Sc3GaO6 (#146)
functional: DFT (PBEsol)
enthalpy of formation: -3.19 eV per atom

K2CuBiI6 (Fm-3m)
functional: DFT (PBE)
remark: doubtful: it includes the strain energy of another functional's geometry
enthalpy of formation: -0.84 eV per atom

Mn3Ni3GeP2 (P-6)
functional: DFT (PBEsol)
remark: doubtful: it includes the strain energy of another functional's geometry
enthalpy of formation: -0.50 eV per atom

MgZnSn2O6 (R3)
functional: DFT (PBEsol)
enthalpy of formation: -1.92 eV per atom

Al2GaN3 (#8), ordered Cm structure with 44% unlike-atom pairs
functional: DFT (PBE)
enthalpy of formation: -1.09 eV per atom

NbZnLaSrO6 (#216)
functional: MACE-MPA-0+D3(BJ) (machine-learned potential)
enthalpy of formation: -2.84 eV per atom

Au2LiRb (#123)
functional: PET-MAD-S 1.6 (machine-learned potential)
enthalpy of formation: -0.30 eV per atom

SnSi4Ge5 (R3m)
functional: DFT (PBEsol)
enthalpy of formation: 0.05 eV per atom

Cr3NbTa4C4 (#6)
functional: DFT (PBEsol)
enthalpy of formation: -0.38 eV per atom

FeRu2LaO6 (#146)
functional: DFT (r2SCAN)
remark: doubtful: it includes the strain energy of another functional's geometry
enthalpy of formation: -1.77 eV per atom

Ni3AgMg4 (Cmmm)
functional: DFT (PBE)
enthalpy of formation: -0.14 eV per atom

GeZrO4 (P21/c)
functional: MACE-MPA-0 (machine-learned potential)
enthalpy of formation: -2.56 eV per atom

SnHfSi2O8 (#3)
functional: DFT (PBE)
enthalpy of formation: -2.45 eV per atom

Hg4S2SeTe (#156), ordered P3m1 structure with 10% unlike-atom pairs
functional: DFT (PBEsol)
remark: doubtful
enthalpy of formation: -0.14 eV per atom

ZnCdMgS3 (#156)
functional: WC
enthalpy of formation: -0.96 eV per atom

Sr6SiGeO2 (#44)
functional: SevenNet-l3i5 (machine-learned potential)
enthalpy of formation: -1.37 eV per atom

Zr2TaC (P63/mmc)
functional: DFT (LDA)
remark: doubtful: it includes the strain energy of another functional's geometry
enthalpy of formation: -0.31 eV per atom

SnZnN2 (#160)
functional: PET-MAD-S 1.6 (machine-learned potential)
enthalpy of formation: -0.02 eV per atom

Cd9Fe3Si (#194)
functional: DFT (PBE)
enthalpy of formation: 0.04 eV per atom

CuPt-ordered Ga2AsSb (R3m)
functional: PET-OMat-S (machine-learned potential)
enthalpy of formation: -0.21 eV per atom

Ba2SnGeS4, sheet
functional: PET-OMat-S (machine-learned potential)
enthalpy of formation: -1.11 eV per atom

Co2La3 (#148)
functional: DFT (PBEsol)
enthalpy of formation: -0.06 eV per atom

ZrHfC2 (#123)
functional: DFT (PBE)
enthalpy of formation: -0.97 eV per atom

Au3Pd3Sb2 (#166)
functional: rev-vdW-DF2
remark: doubtful: it includes the strain energy of another functional's geometry
enthalpy of formation: -0.09 eV per atom